DFT results

When monoclinic SnPb5O8 [No. 10] is calculated with HSE06, the median optical transition energy E_med is 6.822 eV.